Simulation summary

According to LAK on r2SCAN geometries, an O atom (bonded to 1 In, 2 Ga and 1 Zn at 1.90 to 2.19 Å) in a-InGaZnO$_{4}$ at a low density of 5.53 g/cm³ (pristine, quenched model 2) (remark: such values missed their lab check; a learned potential made the glass) has a NQCC C_Q for ¹⁷O of 3.09 MHz.